Simulation summary

r2SCAN + transition-state theory with a kT/h prefactor run on O₂Si≡Si• centre near the SiO2/Si(110) interface, 1.4 Å into the amorphous SiO2 from interface 1, total charge 0, reaction: Si• + HF → Si-F + H (remark: one path at one site in one model; the released atom ends up bonded, not free; more than one step, with one saddle converged; not checked against measurements) finished: lg(k_f/s⁻¹), ZPE-corrected, at 125 °C = 10.8, lg(k_f/s⁻¹), ZPE-corrected, at 400 °C = 11.9, base-10 logarithm of the reverse rate constant (s⁻¹) including zero-point energy at 125 °C = -6.5, base-10 logarithm of the reverse rate constant (s⁻¹) including zero-point energy at 400 °C = 1.7
r²SCAN run on excess chlorine atom in a-Ta4N5, mean over cells, at the most stable site (remark: a most stable site has a host atom moved to another place, and a lower one may have been missed; a learned potential made the glass) finished: distance from Cl to the nearest host atom = 2.43 Å, coordination number of Cl = 7
optB88-vdW//rev-vdW-DF2 run on the reaction Al(N(CH3)2)(Me-amd)* → Al(N(CH3)2)* + Me-amd* on Al/Ni-terminated NiAl(110), Me-amd: N,N'-dimethylacetamidinate (remark: the same calculation in rev-vdW-DF2 missed its lab check; the saddle has no imaginary mode on a rigid slab; DFT didn't follow the whole path) finished: forward barrier E_a,fwd, referenced to the adsorbed reactant = 1.06 eV
GGA-PBEsol run on V_Ru on hcp Ru(11-20), in a larger cell of 160 sites, ideal cut (remark: the same calculation in r2SCAN missed its lab check on pure metals' adatoms; uses lower magnetic states in which it wasn't relaxed; this ideal face wouldn't be stable in equilibrium) finished: migration barrier along [001] = 0.90 eV, E_m⊥, migration barrier perpendicular to the [001] direction = 1.66 eV
r2SCAN ΔSCF on r2SCAN+rVV10 geometries run on O-terminated TiN(111) (1 ML of O on the sites of the next N layer, with H on one third of the O atoms), N atom (in C2H8N, which has no bond to the surface; bonded to 2 H and 2 C; donating 2 H bonds to O) of reacted HNMe2 (turned into C2H8N (with H from the slab, with no bond to the surface)), coverage 1.08 per nm² (remark: its lab check passed, but had no case like this; an idealized termination; other products may be lower) finished: N 1s core-level shift excluding final-state screening, relative to the same line of the substrate = 2.96 eV
ωB97X-D3(BJ) run on gaseous ZrOI2⁺, doublet, cation of: diiodooxozirconium finished: net atomic charge of zirconium in the Hirshfeld scheme = 0.98 e, net atomic charge of oxygen in the Hirshfeld scheme = -0.35 e, Hirshfeld atomic charge of each I = 0.19 e, Hirshfeld spin on Zr = 0.01, Hirshfeld spin on O = 0.00, Hirshfeld spin population ρ_spin of each I = 0.49
scalar-relativistic r2SCAN run on an isolated pair of neutral As and Tc atoms, lowest electronic state found finished: energy of the HOMO with the atoms 1.3 Å apart = -3.91 eV, energy of the HOMO with the atoms 1.4 Å apart = -4.12 eV, energy of the HOMO with the atoms 1.5 Å apart = -3.99 eV, energy of the HOMO with the atoms 1.6 Å apart = -3.83 eV, energy of the HOMO with the atoms 1.8 Å apart = -3.86 eV, energy of the HOMO with the atoms 2 Å apart = -4.03 eV
r2SCAN on r2SCAN+rVV10 geometries run on a free-standing (-111) film of 6 cation layers cut from monoclinic (P21/c) HfO2, bare, doped with 2 Gd for Hf and 1 O vacancy per 44 Å² cell, dopants in the outermost cation layer (remark: not checked against measurements) finished: dopant solution energy (bixbyite Gd2O3 consumed, monoclinic HfO2 formed) = -0.424 eV per Gd, Δ(E_vac,near − E_vac,far) on doping (faces near to and far from the dopants) = -1.18 eV
r2SCAN+rVV10 run on initially bare bixbyite In2O3(111) surface after replacement of 1.7 O/nm² with Br (2 Br per O replaced), 1.78 nm² cell finished: number of broken back bonds per cell = 0.0
LC-ωPBE-D3(BJ)/SMD//B3LYP-D4 run on Si-O bond breaking by HF(aq) plus H3O⁺(aq) in SiO2 modeled as a Si(OH)3-OSiH3 cluster, 3 further explicit waters, etchant at 1 mol/L, its parts already together, associative path (remark: this method missed its lab check) finished: Gibbs free energy of the product complex relative to the separated reactants at 25 °C = 20.9 kJ/mol
LAK on r2SCAN geometries run on amorphous multicomponent oxide with In, Ga and Zn cations in a mole ratio of 1:3:6, Zn atom (bonded to 5 O at 1.90 to 2.48 Å), defect-free, quenched sample 1 (remark: such values missed their lab check; a learned potential made the glass; the sign means little, as η is near 1) finished: ⁶⁷Zn NMR quadrupolar coupling parameter C_Q = 14.1 MHz
DLPNO-CCSD(T)/CBS//B3LYP-D4 plus ωB97M-V/SMD solvation run on Si–N scission reaction between F⁻ and a water-solvated silicon nitride cluster (Si(NH2)(OH)2-NH2), 3 further explicit waters, etchant at 1 mol/L, associative path (remark: this method missed its lab check; the change with temperature is unreliable; ωB97M-V's Si-N barriers are far below those from measured etch rates) finished: common logarithm of the transition-state theory (TST) rate per bond per second in 1 molar etchant at 80 °C = 1.6
RPBE ΔSCF on r2SCAN+rVV10 geometries run on pristine molybdenum (110) substrate, surface Mo atom (bonded to 10 Mo, and to Cl and Si of the adsorbate; 0.2 Å above the adsorbate-free surface's top heavy atom; one of 2 alike) beside reacted Si(nPr)Cl3 (split into C3H7Si (on Mo) and 3 × Cl (on Mo)), coverage 0.89 per nm² (remark: its lab check passed, but had no case like this; other products may be lower) finished: E_B(Mo 3d5/2) (E_F = 0, calibrated to one experimental line) = 227.83 eV, binding energy offset of the molybdenum 3d5/2 photoemission peak from the substrate's own peak = -0.07 eV
r2SCAN+rVV10 run on amorphous HfO2 with 6.7 OH/nm², reaction CF3C2H4SH → C3H4F3S* + H* (by S-H scission), 1.19 nm² cell (remark: one patch of a glass that a learned potential made) finished: q_B(reacting Hf, TS) from Bader charge analysis = 2.70 e, q_B(reacting O, TS) from Bader charge analysis = -1.22 e, q_B(reacting S, TS) from Bader charge analysis = -0.47 e, q_B(reacting H, TS) from Bader charge analysis = 0.46 e
binary-encounter-Bethe (BEB) theory on Hartree-Fock orbitals with an ωB97M-V threshold run on gaseous TiCl4(PH3), name: tetrachloro(phosphine)titanium (remark: not checked against measurements; Hartree-Fock's electronic state may differ from DFT's) finished: electron-impact ionisation rate coefficient for Maxwellian electrons at kT = 2 eV = 3e-16 m³/s, electron-impact ionisation rate coefficient for Maxwellian electrons at kT = 3 eV = 3e-15 m³/s, electron-impact ionisation rate coefficient for Maxwellian electrons at kT = 5 eV = 2.3e-14 m³/s, electron-impact ionisation rate coefficient for Maxwellian electrons at kT = 10 eV = 1.3e-13 m³/s
HSE run on zinc orthostannate [P4_122], Bi(Sn) center, with the pure elements as reservoirs (remark: not checked against measurements) finished: formation energy ΔE_f with the Fermi level at the center of the bandgap = 2.61 eV, preferred defect charge q with the electron chemical potential at mid-gap = 1 e, formation energy in the +1 charge state with the Fermi level at the valence band maximum = 0.95 eV, formation energy in the 0 charge state with the Fermi level at the valence band maximum = 3.46 eV, formation energy in the -1 charge state with the Fermi level at the valence band maximum = 6.03 eV
PBEsol + harmonic transition-state theory on rescaled r2SCAN geometries and vibrations run on titanium diboride [P6/mmm], O diffusing interstitially, in the fastest direction, within the (001) plane, under 1 bar each of H2O and H2, as if the solution stayed dilute and no compound formed (remark: not checked against measurements) finished: log₁₀[Φ/(atoms m⁻¹ s⁻¹)] at 100 °C = -55.8, log₁₀[Φ/(atoms m⁻¹ s⁻¹)] at 400 °C = -22.1, log₁₀[Φ/(atoms m⁻¹ s⁻¹)] at 800 °C = -6.3
RPBE at r2SCAN's lattice run on wurtzite beryllia, H(i)-B(Be) pair, charge -2, C1 symmetry, local vibrational mode: the 2nd highest of 3, a bend or wag of H across its bond to B finished: harm. freq. = 1303 cm-1
LDA run on ZrO2 in the antipolar orthorhombic phase, space group Pbca (No. 61), clamped to the polar phase's (001) plane at -2% biaxial strain, in its own lowest orientation (remark: not checked against measurements) finished: min(a_pc, b_pc, c_pc) = 4.916 Å, intermediate axis length of the pseudocubic unit cell = 5.109 Å, pseudocubic long-axis length = 5.215 Å
optB88-vdW//rev-vdW-DF2 run on scission of surface-bound Rh(CH2CHCH2)(CO)2 into surface-bound Rh(CH2CHCH2)(CO) and CO on Rh(211) (remark: the same calculation in rev-vdW-DF2 missed its lab check) finished: forward barrier E_a,fwd, referenced to the adsorbed reactant = 0.06 eV, TS energy vs. gas-phase reactant = -4.11 eV
PBEsol on rescaled r2SCAN geometries run on molybdenum phosphide [P-6m2], freestanding (0001) thin film (t = 1.43 nm), 9 atomic layers, both faces Mo-terminated finished: density of states at the Fermi level = 0.633 states/(eV atom)
optB88-vdW//rev-vdW-DF2 run on elementary step CH2NH2* + * → CH2NH* + H* on Cu(111) (remark: not checked against measurements) finished: ΔE_r (each adsorbed species calculated separately) = 0.10 eV
rev-vdW-DF2 on r2SCAN+rVV10 geometries run on one W atom on free-standing 1H-MoS2 single layer with one column of S (upper and lower) substituted by O (remark: the same calculation in r2SCAN+rVV10 missed its lab check) finished: transition-state energy for penetration relative to the free atom = -1.59 eV, E_TS for penetration vs. adatom on the pristine sheet = 0.55 eV
transition-state theory on rev-vdW-DF2//r2SCAN+rVV10 run on bare W(110), 3-hexyne adsorbed, 1.13 nm² cell (remark: this method missed its lab check on desorption) finished: Arrhenius activation energy for molecular desorption (250 °C) = 4.47 eV, log10 of the molecular desorption rate constant in s⁻¹ at 150 °C = -34.2, log10 of the molecular desorption rate constant in s⁻¹ at 250 °C = -24.0, log10 of the molecular desorption rate constant in s⁻¹ at 350 °C = -17.1, log10 of the molecular desorption rate constant in s⁻¹ at 450 °C = -12.1
r2SCAN + Boltzmann transport with a constant mean free path run on La4B4Cl5 [C2/m], r2SCAN structure, axes b < c < a (remark: this method missed its lab check; may not be converged; so anisotropic that a polycrystal's value can lie far from the mean; numerically unsure, as it hardly conducts in one direction) finished: 295 K ordinary Hall coeff. (low field, avg. over directions, − for electrons, + for holes) = 162 ×10⁻¹⁰ m³/C
LDA on r2SCAN+rVV10 geometries run on TiN/o-Hf0.5Zr0.5O2/TiN stack in short circuit ((001)-oriented Pca2_1 film, Ti-terminated (111) electrodes), 8 cation planes thick, ordered alloy, rock-salt TiN strained to fit the film, abrupt single-domain model, polarization counted from cubic fluorite, polarized from bottom to top, with one O vacancy between cation planes 7 and 8 from the bottom, on a site that is threefold in the bulk, one per 79 Å², neutral cell (remark: not checked against measurements; the film became distorted at an interface) finished: uncorrected energy cost of creating a vacancy, taking O2 at 0 K as the reference state = 6.09 eV
HSE run on vacant N site close to the coherent, pseudomorphic Al0.25Ga0.75N/GaN(0001) interface, 6.2 Å into the GaN from interface 2, the N face, (000-1), of GaN against Al0.25Ga0.75N, at a site bonded to 4 Ga (remark: one site in one model; this method missed its lab check) finished: Fermi-contact term A_iso for Ga-69, atom of highest spin density, q = +2 = 66.7 MHz
rev-vdW-DF2 run on surface-bound AlCl on the Al-terminated (001) plane of theta-phase CuAl2, 1.46 nm² cell finished: electron work function at a surface coverage of 0.7 nm⁻² = 4.27 eV, mean Bader partial charge summed over each adsorbate, at 0.7 adsorbates per square nanometer = -0.38 e, electron work function at a surface coverage of 2.7 nm⁻² = 5.12 eV, mean Bader partial charge summed over each adsorbate, at 2.7 adsorbates per square nanometer = -0.13 e, electron work function at a surface coverage of 4.1 nm⁻² = 4.93 eV, electron work function at a surface coverage of 8.2 nm⁻² = 5.38 eV
ωB97M-V//r2SCAN+rVV10 run on H2 on fluorinated α-Al2O3(0001) with 15.3 bridging F/nm², coverage 0.73 per nm², intact (remark: not checked against measurements) finished: ΔE_ads (negative means binding) = -0.05 eV
DD-PBE0 on HSE06 geometries run on diamond cubic silicon [Fd-3m], Ti(i) center, charge +1, spin 3/2, about Td symmetry, nucleus: Si with 4 Si at 2.35 to 2.36 Å, 5.95 Å from the atom with the most spin, mean of 12 alike (remark: the isotropic part lacks core polarization) finished: isotropic part of the ²⁹Si hyperfine tensor = -2.93 MHz, b(²⁹Si) (A∥ = a + 2b) = -0.21 MHz
rev-vdW-DF2//r2SCAN+rVV10 run on Cl-passivated Si(001)-(2×1) with one Ge atom immediately below the reaction site, reaction H(g) + Cl* → HCl(g) (abstraction by a radical) at a surface Si atom, 2.36 nm² cell (remark: not checked against measurements) finished: adsorption energy before reaction, E(adsorbed) − E(separated) = -0.05 eV, energy of reaction between isolated reactants and isolated products = -0.48 eV, energy of the adsorbed products relative to the separated reactants, before desorption = -0.69 eV, desorption energy of the volatile product = 0.21 eV
LDA run on wurtzite ZnO with Li on 25% of the cation sites and Sc on 25% of the cation sites, stress-free, one quasi-random Zn24Li12Sc12O48 cell (remark: not checked against measurements) finished: basal-plane static dielectric constant at fixed strain = 9.13, κ_33 (static, fixed strain) = 16.34